Compound & Functional & Remark & Result \\
\hline
P4/mmm MnIr(110) on Pna21 CdP2(100) & r2SCAN+rVV10 with HSE06 band edges & this method failed a lab check: a barrier's change between two metals on one substrate & n-type barrier height 1.00 eV; p-type barrier height 1.12 eV \\
silicon(110)/WNi$_4$ interface & r2SCAN with HSE06 band edges & this method failed its lab check & n-type barrier height 0.65 eV; p-type barrier height 0.47 eV \\
amorphous Hf0.5La0.5O1.5N0.17 on 4H-SiC & r2SCAN with hybrid band edges & a learned potential made the glass; this method failed a lab check: barrier for electrons & conduction band offset of Hf$_{0.5}$La$_{0.5}$O$_{1.5}$N$_{0.17}$ with respect to 4H-SiC 0.431 eV \\
c-BN(110)/Ti$_2$AlC interface & r2SCAN with HSE06 band edges & this method failed its lab check & n-type barrier height 3.18 eV; p-type barrier height 2.61 eV \\
HfIr$_3$(100) (Pm-3m)/silver zinc tin sulfide (001) (I-42m) & r2SCAN+rVV10 with HSE06 band edges & this method failed a lab check: a barrier's change between two metals on one substrate & n-type barrier height -0.01 eV; p-type barrier height 1.34 eV \\
AlGaAs$_2$(110)/iridium monosilicide interface & r2SCAN with HSE06 band edges & this method failed a lab check: a barrier's change between two contacts on one III–V crystal; this method failed a lab check: a barrier's change between two nitrides or other such compounds on Si or Ge & n-type barrier height 0.92 eV; p-type barrier height 0.82 eV \\
germanium(111)/Zr$_5$Si$_3$ interface & r2SCAN with HSE06 band edges & - & n-type barrier height 0.41 eV; p-type barrier height 0.24 eV \\
α-Ga$_2$O$_3$(0001)/ScGa interface & r2SCAN with HSE06 band edges & this method failed its lab check & n-type barrier height -0.05 eV; p-type barrier height 4.68 eV \\
Fd-3m TiW(110) [bcc (110)] on C2/m HgCdO2(100) & r2SCAN+rVV10 with HSE06 band edges & this method failed a lab check: a barrier's change between two metals on one substrate & n-type barrier height -0.04 eV; p-type barrier height 1.89 eV \\
cadmium selenide (0001)/vanadium aluminum carbide interface & r2SCAN with HSE06 band edges & this method failed its lab check & n-type barrier height -0.63 eV; p-type barrier height 2.04 eV \\
YAu on GaP(110) & r2SCAN with HSE06 band edges & this method failed its lab check & n-type barrier height 0.97 eV; p-type barrier height 1.26 eV \\
niobium carbide (100) (Fm-3m)/SrCaSi(100) (Pnma) & r2SCAN+rVV10 with HSE06 band edges & this method failed a lab check: a barrier's change between two metals on one substrate & n-type barrier height 0.69 eV; p-type barrier height 0.15 eV \\